Compound	Case	Method	Remark	Result
SnF4(001)	ligand transfer F* + Sn(acac)2 → acac* + SnF(acac), which hands acac to a top Sn atom (originally bonded to 6 F), 1.65 nm² cell	r²SCAN+rVV10	the saddle covers only a later part of the step	vibrational zero-point correction to ΔE‡, relative to the first structure on the path -0.01 eV; ZPE correction to the transition-state energy (vs. separated reactants) 0.00 eV
bare germanium (001) wafer surface, 2×1 reconstructed	reaction GeH3SiH3(g) → GeH2SiH3* + H* (dissociative adsorption) at neighbouring atoms of two dimers in one row (bare Ge and bare Ge), 2.56 nm² supercell	r²SCAN+rVV10	-	zero-point vibrational energy (ZPVE) correction to the barrier height, measured from the adsorbed state -0.07 eV; ZPE correction to the transition state energy, referenced to the separated reactants -0.06 eV; zero-point vibrational energy (ZPVE) correction to the adsorption energy of the reactant before it reacts 0.01 eV; ΔZPE of reaction (separated reactants → product) 0.01 eV
otherwise H-covered Ge(001)-2×1	reaction CH3* + H* → CH4(g) (recombinative desorption) at the two atoms of one dimer (Ge-CH3 and Sn-H), 2.56 nm² cell	r²SCAN+rVV10	the surface rearranged as it relaxed	zero-point vibrational energy correction to the barrier height -0.05 eV; zero-point correction to ΔE_rxn, to the separated products 0.04 eV
SiO₂(101) (α-cristobalite, 4.9 Cl/nm²)	etch step (*O)3SiCl + HF(g) + H2O(g) → (*O)2SiClF + *OH + H2O(g) (HF breaking the Si-O back bond, with H2O as the proton's relay), cell area 1.63 nm²	r²SCAN+rVV10	-	ZPE correction to E_a (adsorbed state → TS) 0.04 eV; zero-point energy correction to the TS energy with respect to the isolated reactants 0.19 eV; zero-point correction ΔE_ZPE to the adsorption energy of the co-adsorbed reactant pair 0.15 eV; ZPE(separated products) − ZPE(separated reactants) 0.11 eV
a-HfO₂ at a surface coverage of 6.7 OH/nm²	reaction O-AlCl2* + H2O → O-AlCl(OH)* + HCl (co-reactant's ligand exchange; following O-H* + AlCl3 → O-AlCl2* + HCl; the grafted Al is bonded to one O and one OH of the surface), cell area 1.19 nm²	r²SCAN+rVV10	one patch of a glass that a learned potential made	ΔZPE (adsorbed reactants → transition state) -0.03 eV; ZPE correction to the TS energy (relative to separated reactants) 0.09 eV; ΔZPE of adsorption prior to reaction 0.12 eV; ZPE(separated products) − ZPE(separated reactants) -0.08 eV
β-Si3N4(0001) with 6.0 NH2 and 6.0 NH per nm²	reaction N-H* + SiHMe3 → N-SiMe3* + H2 (first ligand exchange), 1.50 nm² cell	r²SCAN+rVV10	-	ΔZPE (adsorbed reactants → transition state) -0.11 eV; ZPE correction to the TS energy (relative to separated reactants) -0.09 eV; ΔZPE of adsorption prior to reaction 0.03 eV; ZPE(separated products) − ZPE(separated reactants) -0.19 eV
hydroxylated anatase TiO2(001), with 4.7 terminal OH per nm²	reaction OH* + phenol → OPh* + H2O (surface group's replacement), 1.28 nm² cell	r²SCAN+rVV10	-	zero-point vibrational energy (ZPVE) correction to the barrier height, measured from the adsorbed state -0.09 eV; ZPE correction to the transition state energy, referenced to the separated reactants -0.04 eV; zero-point vibrational energy (ZPVE) correction to the adsorption energy of the reactant before it reacts 0.05 eV; change in zero-point energy from the separated reactants to the separated products -0.06 eV
α-AlF₃(011̄2) carrying one AlF₃ adspecies	ligand transfer F* + AlCl3 → Cl* + AlFCl2, which hands Cl to the added Al atom (originally bonded to 5 F), 1.92 nm² supercell	r²SCAN+rVV10	-	ΔZPE of activation from the adsorbed state -0.03 eV; ZPE correction to the transition-state energy (vs. separated reactants) 0.01 eV; ΔZPE_ads (before reaction) 0.05 eV; ΔE_ZPE for the reaction, from isolated reactants to isolated products -0.01 eV
diamond(001)-2x1, H-covered except at the site	reaction B(CH3)3(g) → B(CH3)2* + CH3* (dissociative adsorption) at the two atoms of one dimer (bare C and bare C), 1.01 nm² supercell	r²SCAN+rVV10	-	zero-point vibrational energy (ZPVE) correction to the barrier height, measured from the adsorbed state 0.04 eV; ZPE correction to the transition state energy, referenced to the separated reactants 0.08 eV; zero-point vibrational energy (ZPVE) correction to the adsorption energy of the reactant before it reacts 0.04 eV; ΔZPE of reaction (separated reactants → product) 0.19 eV
hydroxylated α-Al₂O₃(0001) (5.1 terminal OH nm⁻², 5.1 bridging OH nm⁻²)	reaction O-H* + GaMe3 → O-GaMe2* + CH4 (first ligand exchange), cell area 1.37 nm²	r²SCAN+rVV10	-	ΔZPE (adsorbed reactants → transition state) -0.10 eV; ZPE correction to the TS energy (relative to separated reactants) -0.02 eV; ΔZPE of adsorption prior to reaction 0.08 eV; ZPE(separated products) − ZPE(separated reactants) 0.05 eV
biaxially strained GaAs(110) (+1.5% in plane, otherwise clean)	reaction H* + H* → H2(g) (recombinative desorption) at two bonded surface atoms (Ga-H and As-H), 1.39 nm² supercell	r²SCAN+rVV10	-	zero-point vibrational energy correction to the barrier height -0.08 eV; zero-point correction to ΔE_rxn, to the separated products -0.12 eV
Si(110) with all other surface sites terminated by H	reaction Ge2H5* + H* → GeH2* + GeH4(g) (elimination from an adsorbed fragment; the group's GeH3 leaves with the other site's H, and its Ge atom bonds to that site) at two bonded surface atoms (Si-Ge2H5 and Si-H), cell area 1.25 nm²	r²SCAN+rVV10	the saddle covers only part of the step	zero-point-energy contribution to the activation barrier -0.09 eV